Simulation summary

Crystal & Symmetry & Functional & Unit-cell parameter a [Å] & c-axis lattice parameter [Å] & Calculated density [g/cm3] & Mean distance to the closest neighbouring atom [Å] & Conventional unit cell angle β [degrees] & Minimum first-shell coordination distance d_min of Br [Å] \\
\hline
monoclinic BrCl2Ga & C2/m & r²SCAN+D3(BJ) & 11.95 & 7.156 & 2.998 & 2.201 & 125.0 & 2.265 \\